SrRuB in P4/nmm, No. 129 / DFT (PBEsol) / λep⟨(ħω)²⟩ 260 meV² / logarithmic average phonon frequency ω_log 16.7 meV